First-principles data

compound & symmetry & functional & result \\
\hline
TiVPtTe$_6$ & Cm, no. 8 & HSE06+D3(BJ) & net magnetic moment μ 0.20 Bohr magnetons per atom \\
Ca$_2$AgAuAs$_2$ & Amm2, no. 38 & PBEsol & formation energy per atom -0.82 eV/atom \\